Simulation summary

r2SCAN-D4//PBE0-D3(BJ) predicts that the gas-phase reaction Pt(MeCp)Me3 + H2O → PtMe3(OH) + MeCpH (remark: not checked against measurements; a structure keeps a stray imaginary mode) has a 298 K reaction enthalpy of 142.0 kJ mol⁻¹.

PBE0-D3(BJ) predicts that the gas-phase reaction V(NMe2)4 + NH3 → V(NH2)(NMe2)3 + HNMe2 (remark: not checked against measurements) has a 298 K reaction enthalpy of 18.8 kJ mol⁻¹ and an entropy change of the reaction at 298 K and 1 bar of 37 J/(mol K).

CCSD(T)//PBE0-D3(BJ) gives the gas-phase reaction Te(iPr)2 → TeH(iPr) + propene (remark: not checked against measurements) a 298 K reaction enthalpy of 91.6 kJ mol⁻¹.

ωB97M(2)//PBE0-D3(BJ) gives the gas-phase reaction cyclo[C(CH3)(SiCl3)CHCHCHCH] → cyclo[C(SiCl3)CHCHCHCH] + CH3 (remark: not checked against measurements) a ΔH_r(T = 298 K) of 308.0 kJ mol⁻¹.

ωB97M-V//ωB97X-D3(BJ) predicts that the gas-phase abstraction Ru(PhEt)(chd) + CH3 → Ru(cyclo[C(CH2CH2)CHCHCHCHCH])(chd) + CH4 (PhEt: ethylbenzene, chd: 1,3-cyclohexadiene) (remark: this method missed its lab check on transition metals' reaction enthalpies) has a ΔH_r(T = 298 K) of -16.5 kJ mol⁻¹, a reaction Gibbs energy Δ_rG at 100 °C and 1 bar of -15.1 kJ mol⁻¹, a reaction Gibbs energy Δ_rG at 200 °C and 1 bar of -15.0 kJ mol⁻¹, a reaction Gibbs energy Δ_rG at 300 °C and 1 bar of -14.9 kJ mol⁻¹ and a reaction Gibbs energy Δ_rG at 400 °C and 1 bar of -14.9 kJ mol⁻¹.

r2SCAN-D4//PBE0-D3(BJ) predicts that the gas-phase reaction W(NEt2)5 → W(NHEt)(NEt2)4 + C2H4 (remark: not checked against measurements) has a 298 K reaction enthalpy of 42.9 kJ mol⁻¹.

rev-vdW-DF2//PBE0-D3(BJ) gives the gas-phase reaction Cu(iPr-amd) → Cu(CH3) + CH3CH(CH3)NC(CH3)NCHCH3 (iPr-amd: N,N'-diisopropylacetamidinate) (remark: not checked against measurements) a ΔH_r(T = 298 K) of 106.2 kJ mol⁻¹.

rev-vdW-DF2//PBE0-D3(BJ) gives the gas-phase reaction CH3NHCHCH2 → CH2CHNH + CH3 a ΔH_r(T = 298 K) of 297.7 kJ mol⁻¹.

PBE0-D3(BJ) gives the gas-phase reaction Si(CH3)3(N(CH3)2) → Si(CH3)3(NCH3) + CH3 a ΔH_r(T = 298 K) of 341.4 kJ mol⁻¹ and a Δ_rS(298 K, 1 bar) of 186 J/(mol K).

PBE0-D3(BJ)//ωB97X-D3(BJ) predicts that the gas-phase oxidative addition RhCl(CO) + SiH2Cl2 → RhH(SiHCl2)Cl(CO) (remark: the same calculation in ωB97M-V missed its lab check on transition metals' reaction enthalpies) has a ΔH_r(T = 298 K) of -188.3 kJ mol⁻¹.

CCSD(T)//PBE0-D3(BJ) gives the gas-phase reaction CH3CH(CH3)NCH2 → CH3CHCH2 + CH2NH (remark: not checked against measurements) a ΔH_r(T = 298 K) of 90.2 kJ mol⁻¹.

RPBE//PBE0-D3(BJ) gives the gas-phase reaction RuCl2(CO)3 → RuCl(CO)3 + Cl (remark: not checked against measurements) a ΔH_r(T = 298 K) of 283.6 kJ mol⁻¹.

optB88-vdW//PBE0-D3(BJ) gives the gas-phase reaction Al(dmap)I2 → Al(dmap)I + I (dmap: 1-dimethylamino-2-propoxide) (remark: not checked against measurements) a ΔH_r(T = 298 K) of 341.4 kJ mol⁻¹.

rev-vdW-DF2//PBE0-D3(BJ) gives the gas-phase reaction SiH3N(CH3)2 → SiH3NCH3 + CH3 (remark: not checked against measurements) a ΔH_r(T = 298 K) of 346.4 kJ mol⁻¹.

RPBE//PBE0-D3(BJ) predicts that the gas-phase reaction AlFI2 → AlF + I2 (remark: not checked against measurements) has a ΔH_r(T = 298 K) of 289.3 kJ mol⁻¹.

ωB97M-V//ωB97X-D3(BJ) gives the insertion In(CH3)3(g) + SiCl2(g) → In(SiCl2CH3)(CH3)2(g) a ΔH_r(T = 298 K) of -190.6 kJ mol⁻¹, a reaction Gibbs energy Δ_rG at 100 °C and 1 bar of -129.7 kJ mol⁻¹, a reaction Gibbs energy Δ_rG at 200 °C and 1 bar of -112.7 kJ mol⁻¹, a reaction Gibbs energy Δ_rG at 300 °C and 1 bar of -95.8 kJ mol⁻¹ and a reaction Gibbs energy Δ_rG at 400 °C and 1 bar of -78.9 kJ mol⁻¹.

r2SCAN+rVV10//PBE0-D3(BJ) predicts that the gas-phase reaction Zn(iPr-amd)(C2H5) → Zn(iPr-amd) + C2H5 (iPr-amd: N,N'-diisopropylacetamidinate) (remark: not checked against measurements) has a ΔH_r(T = 298 K) of 261.4 kJ mol⁻¹.

rev-vdW-DF2//PBE0-D3(BJ) gives the gas-phase reaction Ni(Me-amd)2 → Ni(Me-amd)(CH3) + CH3NCNCH3 (Me-amd: N,N'-dimethylacetamidinate) (remark: not checked against measurements; a ground state's spin is unsure) a ΔH_r(T = 298 K) of 272.5 kJ mol⁻¹.

PW6B95-D3(BJ)//ωB97X-D3(BJ) predicts that the gas-phase oxidative addition RhCp(CO) + HCl → RhHCpCl(CO) (remark: the same calculation in ωB97M-V missed its lab check on transition metals' reaction enthalpies) has a ΔH_r(T = 298 K) of -148.5 kJ mol⁻¹.

CCSD(T)//PBE0-D3(BJ) gives the gas-phase reaction Ta(OMe)5 + H2 → TaH(OMe)4 + MeOH (remark: not checked against measurements) a 298 K reaction enthalpy of 126.0 kJ mol⁻¹.

ωB97M-V//ωB97X-D3(BJ) predicts that RhCl(CO)2 + SiH4 → Rh(SiH3)(CO)2 + HCl (silylation, gas phase) (remark: not checked against measurements) has a ΔH_r(T = 298 K) of 27.0 kJ mol⁻¹, a reaction Gibbs energy Δ_rG at 100 °C and 1 bar of 25.3 kJ mol⁻¹, a reaction Gibbs energy Δ_rG at 200 °C and 1 bar of 24.9 kJ mol⁻¹, a reaction Gibbs energy Δ_rG at 300 °C and 1 bar of 24.5 kJ mol⁻¹ and a reaction Gibbs energy Δ_rG at 400 °C and 1 bar of 24.0 kJ mol⁻¹.

PW6B95-D3(BJ)//ωB97X-D3(BJ) predicts that RuCl2(CO)3 + SiH4 → Ru(SiH3)Cl(CO)3 + HCl (silylation, gas phase) (remark: not checked against measurements) has a ΔH_r(T = 298 K) of -34.3 kJ mol⁻¹.

PBE0-D3(BJ) gives the gas-phase reaction RhCl3 + SiH4 → RhHCl2 + SiH3Cl (remark: not checked against measurements; a ground state's spin is unsure) a 298 K reaction enthalpy of -104.4 kJ mol⁻¹ and an entropy change of the reaction at 298 K and 1 bar of 24 J/(mol K).

CCSD(T)//PBE0-D3(BJ) predicts that the gas-phase reaction MoOF4 + NH3 → MoOF3(NH2) + HF (remark: not checked against measurements) has a 298 K reaction enthalpy of 38.6 kJ mol⁻¹.